Compound & Symmetry & Case & Functional & Calculated E$_{g}$ [eV] & experiment \\
\hline
Cu2ZnSiSSe3 & Cm & - & LC-ωPBE & 6.48 & - \\
TlHf$_{2}$C MAX phase & - & +3% uniaxial strain along [0001] & hybrid DFT (HSE06) & 0.00 & - \\
Sc$_{3}$LaAs$_{4}$Se$_{4}$ & Pm & +0.75% biaxial strain in the (010) plane & GW (G₀W₀@r²SCAN) & 0.41 & - \\
Cu$_{2}$O & Fm$\bar{3}$m & - & sX-LDA & 0.00 & Cu2O (phase not stated): band gap = 2.0 eV (298 K, bulk, approximate value) \\